Task: estimate the HSE06 on r²SCAN geometries result for the perfect screw dislocation in ZnSe in F-43m (Burgers vector 1/2⟨110⟩, line along ⟨110⟩, core structure: shuffle set, in the middle of a six-membered ring, dipole array with cores 20 Å apart) (remark: this method missed its lab check).
Answer: highest filled level above the bulk valence band (with a bulk gap of 2.42 eV) 0.14 eV and lowest empty level above the bulk valence band (with a bulk gap of 2.42 eV) 2.26 eV